DFT results

crystalline germanium (Fd-3m) doped to 1.4×10²¹ cm⁻³ with substitutional oxygen (3.12 atomic percent) (periodic array of neutral dopants, at the undoped r2SCAN lattice, site symmetry mm2, no spin-orbit coupling, conduction band edge taken at L) was studied in HSE06 on r2SCAN geometries (remark: not checked against measurements; the host is distorted throughout the cell; another form is close in energy, and other methods may prefer it; its carriers are neither clearly free nor bound), where its host-core-aligned shift of the conduction band minimum (CBM) with doping equals 0.101 eV, its fraction of spectral weight preserved at the conduction band edge equals 74 % and its O contribution to the conduction band minimum equals 1.0 %.